Crystal, Space group, Case, Functional, Remark, Result
PtSnTi2S8, "P3m1, no. 156", "(0001) biaxial strain, ε = -2.4%", rev-vdW-DF2, -, E(ε) − E(0) 12.86 meV/atom; mean in-plane stress (negative in compression) -4.366 GPa
NaB6C, "Amm2, no. 38", "+3% equibiaxial strain in (001), other strain components zero", MACE-MPA-0 (machine-learned potential), -, E(ε) − E(0) 19.97 meV/atom; mean in-plane stress (negative in compression) 12.55 GPa
InSb3S2Te4, "Pm, no. 6", "(001) biaxial strain, ε = -1%", SevenNet-0+D3(BJ) (machine-learned potential), -, E(ε) − E(0) 0.820 meV/atom; mean in-plane stress (negative in compression) -0.465 GPa
Al2CuS3I, "Cm, no. 8", [100] axis strained uniaxially by +1.5%, PBEsol, -, "E(ε) − E(0) 1.150 meV/atom; σ (uniaxial, tension positive) 1.129 GPa"
Al3FeMn2, "P4/mmm, no. 123", "(001) biaxial strain, ε = +1%", PBEsol, doubtful, E(ε) − E(0) 1.566 meV/atom
TaAs2, C2/m, -3% uniaxial strain along [010], PBEsol, -, "E(ε) − E(0) 10.69 meV/atom; σ (uniaxial, tension positive) -6.465 GPa"
AuAgCe2Si2, "P3m1, no. 156", "ε = -4.5% along [1-100], all other strain components zero", PET-OMat-S (machine-learned potential), -, "E(ε) − E(0) 23.48 meV/atom; σ (uniaxial, tension positive) -7.929 GPa"
V2MgO2F8, "C2/m, no. 12", "(001) biaxial strain, ε = +2%", rev-vdW-DF2, -, E(ε) − E(0) 1.970 meV/atom; mean in-plane stress (negative in compression) 1.431 GPa
Ag2CaSrAsP, "P-3m1, no. 164", "+3% equibiaxial strain in (0001), other strain components zero", r²SCAN, -, E(ε) − E(0) 22.89 meV/atom; mean in-plane stress (negative in compression) 5.031 GPa
Sn2BaTe3, "P-3m1, no. 164", "ε = +2.4% along [0001], all other strain components zero", PET-OMat-S (machine-learned potential), -, "E(ε) − E(0) 3.426 meV/atom; σ (uniaxial, tension positive) 1.217 GPa"
BTe3O3F15, P63/m, "+3% biaxial strain in the (0001) plane, other dimensions held", r2SCAN+D3(BJ), -, E(ε) − E(0) 2.951 meV/atom; mean in-plane stress (negative in compression) 0.960 GPa
Hf5N4, "I4/m, no. 87", "-3.6% equibiaxial strain in (110), other strain components zero", r²SCAN, -, E(ε) − E(0) 68.24 meV/atom; mean in-plane stress (negative in compression) -25.74 GPa
Cr8Ru, I4/mmm, +3% biaxial strain in the (001) plane, MACE-MPA-0 (machine-learned potential), -, E(ε) − E(0) 28.74 meV/atom; mean in-plane stress (negative in compression) 12.18 GPa
Sn9Ge3Si8, C2, -1% uniaxial strain along [001], r²SCAN, -, "E(ε) − E(0) 0.703 meV/atom; σ (uniaxial, tension positive) -0.784 GPa"
CdMgSeTe, "R3m, no. 160", "(10-10) biaxial strain, ε = -2%", PBEsol, -, E(ε) − E(0) 4.860 meV/atom; mean in-plane stress (negative in compression) -1.224 GPa
Mo15Sn2Se19, R-3c, -3% biaxial strain in the (0001) plane, PBEsol, -, E(ε) − E(0) 8.507 meV/atom; mean in-plane stress (negative in compression) -2.169 GPa
Ga4CaO7, "C2/c, no. 15", [100]–[010] shear strain: +3%, r²SCAN, -, E(ε) − E(0) 0.891 meV/atom; shear stress 0.645 GPa
HfZrPdS6, P1, +2% biaxial strain in the (010) plane, SevenNet-l3i5+D3(BJ) (machine-learned potential), -, E(ε) − E(0) 6.753 meV/atom; mean in-plane stress (negative in compression) 2.535 GPa
AlGa4Sb5, "Cm, no. 8", "+1.6% equibiaxial strain in (11-20), other strain components zero", r²SCAN, -, E(ε) − E(0) 5.695 meV/atom; mean in-plane stress (negative in compression) 1.980 GPa
Al3Ga2InAs6, "P3m1, no. 156", [11-20] axis strained uniaxially by -1.6%, MACE-MPA-0+D3(BJ) (machine-learned potential), -, "E(ε) − E(0) 1.666 meV/atom; σ (uniaxial, tension positive) -1.407 GPa"
Mg3MnO4, Pmmm, -1.6% biaxial strain in the (010) plane, rigid-ion Morse (force field), -, E(ε) − E(0) 5.225 meV/atom; mean in-plane stress (negative in compression) -5.509 GPa
TaAs, I41md, +3.6% shear strain between [110] and [001], SOGGA, -, E(ε) − E(0) 5.956 meV/atom; shear stress 3.294 GPa
Ga7As6Sb, "R3m, no. 160", "(0001) biaxial strain, ε = +2%", PET-OMat-S (machine-learned potential), -, E(ε) − E(0) 7.754 meV/atom; mean in-plane stress (negative in compression) 2.406 GPa
SiGeO4, "I-4, no. 82", [100]–[001] shear strain: +3.6%, rigid-ion Morse (force field), doubtful, E(ε) − E(0) 4.801 meV/atom; shear stress 2.263 GPa